A free-standing 0.62 nm thick (110) film of CoSi (P2_13, #198) (12-layer slab, both surfaces Si-terminated, cut 0.58 Å above the underlying Co/Si layer, ordered H overlayer at 3.7 atoms/nm² on the upper surface only) was studied in r²SCAN (remark: magnetic here, unlike the bulk, perhaps spuriously), where its relaxed interlayer spacing d_1,2 (layers numbered from the top) equals 0.587 Å, its relaxed interlayer spacing d_2,3 (layers numbered from the top) equals 0.585 Å and its relaxed interlayer spacing d_3,4 (layers numbered from the top) equals 0.235 Å.
S trapped at a vacancy of Si in IrSi (Pnma, #62) (S adjacent to 6 Ir and 2 Si) was studied in r²SCAN (remark: rough, from a coarse k-mesh), where its trace of the relaxation volume tensor equals 1.8 Å^3.
N on O's site next to N on O's site in hexagonal La2O3 (P-3m1) (charge +1, spin 1/2, on the O site with 6 La at a mean 2.73 Å and the O site with 4 La at a mean 2.39 Å, about Cs symmetry, nucleus: O with 4 La at 2.35 to 2.43 Å, 4.96 Å from the atom with the most spin) was studied in HSE (remark: this charge is never the stable one), where its ¹⁷O A_iso equals -2.86 MHz, its axial component of the ¹⁷O hyperfine tensor, (A∥ − A_iso)/2 equals -0.76 MHz, its electric quadrupole interaction constant eQV_zz/h of O-17 equals -0.56 MHz, its ηQ equals 0.02, its Voronoi spin population of the atom equals 0.004 electrons and its local p-channel spin population (PAW-sphere projection) equals 0.003 electrons.
the aqueous cleavage of the Mo-N bond of MoO2(OH)-NHMoO2OH (a cluster model of the oxidised surface of a nitride of Mo) by OH⁻ (3 further explicit waters, etchant at 1 mol/L, hydrolysis) was studied in ωB97M-V/C-PCM//B3LYP-D4 (remark: this method missed its lab check; the metal has fewer neighbors than in many solids, so may react far more easily than its film; the metal may hold too few waters; ωB97M-V's barriers on metals are below measured ones; forms with a further bridge, which can be much lower, were left out), where its Δ‡G at 25 °C (greatest increase from the reactants or any preceding local minimum) equals 0.0 kJ/mol and its per-bond log10 TST rate (rate in s⁻¹) for 1 M etchant at T = 25 °C equals 12.8.